[DFT-r2SCAN] Hf2Pt2Zr (P4/mbm, tetragonal): average volume of hafnium atoms by Bader partitioning = 14.2 Å³, average volume of zirconium atoms by Bader partitioning = 18.3 Å³, average volume of platinum atoms by Bader partitioning = 25.5 Å³
[r2SCAN+U+rVV10] Cl2IMnRb (P21/m, monoclinic): average volume of rubidium atoms by Bader partitioning = 29.1 Å³, average volume of manganese atoms by Bader partitioning = 13.7 Å³, average volume of iodine atoms by Bader partitioning = 57.7 Å³, average volume of chlorine atoms by Bader partitioning = 32.7 Å³
[r2SCAN+rVV10] C18H12Cl4 (P21/c, monoclinic): average volume of carbon atoms by Bader partitioning = 10.5 Å³, average volume of hydrogen atoms by Bader partitioning = 6.4 Å³, average volume of chlorine atoms by Bader partitioning = 29.0 Å³
[DFT-r2SCAN] Si2SnSr5 (I4/mcm, tetragonal): average volume of strontium atoms by Bader partitioning = 23.6 Å³, average volume of tin atoms by Bader partitioning = 71.1 Å³, average volume of silicon atoms by Bader partitioning = 42.0 Å³
[DFT-r2SCAN] ErAuSn (P63mc): average volume of erbium atoms by Bader partitioning = 16.7 Å³, average volume of gold atoms by Bader partitioning = 27.2 Å³, average volume of tin atoms by Bader partitioning = 25.1 Å³
[DFT-r2SCAN] PdSr6Zn5 (Cmmm, orthorhombic): average volume of strontium atoms by Bader partitioning = 21.5 Å³, average volume of palladium atoms by Bader partitioning = 38.0 Å³, average volume of zinc atoms by Bader partitioning = 35.0 Å³
[DFT-r2SCAN] IrLa2Ni3Si4 (P-4m2, tetragonal): average volume of lanthanum atoms by Bader partitioning = 19.6 Å³, average volume of nickel atoms by Bader partitioning = 14.4 Å³, average volume of iridium atoms by Bader partitioning = 22.9 Å³, average volume of silicon atoms by Bader partitioning = 14.7 Å³
[r2SCAN+rVV10] Cs2Te4Zn3 (Ibam, orthorhombic): average volume of cesium atoms by Bader partitioning = 38.3 Å³, average volume of zinc atoms by Bader partitioning = 16.6 Å³, average volume of tellurium atoms by Bader partitioning = 44.8 Å³